r²SCAN+rVV10 run on MgRbS3Sb (space group No. 11) finished: formation energy = -1.06 eV/atom